First-principles data

La(OH)Br₂ [P2₁/m, no. 11] by r2SCAN+rVV10 => electron occupation of the 1s subshell per hydrogen atom 0.3, occupied H 1s band centre relative to the VBM -5.46 eV, electron occupation of the 4p subshell per bromine atom 5.4, occupied Br 4p band centre relative to the VBM -1.42 eV